Crystal & Case & Functional & Remark & Result \\
\hline
F-terminated amorphous HfO$_{2}$ (6.7 F nm⁻²) & reaction F* + RuO4 → RuO4F* (bound by one of its O in the place of that F), surface cell area 1.19 nm² & r2SCAN+rVV10 & one patch of a glass that a learned potential made; the slab has a lower form & Ru-F distance at the transition state (a bond that the reaction forms) 2.30 Å; O-Hf distance at the transition state (a bond that the reaction forms) 2.15 Å; F-Hf distance at the transition state (a bond that the reaction breaks) 2.66 Å; lower bound on the transition state's imaginary frequency 101 cm-1; zero-point correction to the transition-state energy (relative to the separated reactants) 0.02 eV \\
F-terminated amorphous Al$_{2}$O$_{3}$ (7.2 F nm⁻²) & reaction Ru(tmm)(CO)3 → Ru(tmm)(CO)2* + CO (Ru(tmm)(CO)3 = tricarbonyl(trimethylenemethane)ruthenium), surface cell area 1.11 nm² & r2SCAN+rVV10 & one patch of a glass that a learned potential made; the slab has a lower form & Ru-F distance at the transition state (a bond that the reaction forms) 2.67 Å; Ru-C distance at the transition state (a bond that the reaction breaks) 2.69 Å; lower bound on the transition state's imaginary frequency 123 cm-1; zero-point correction to the transition-state energy (relative to the separated reactants) -0.01 eV \\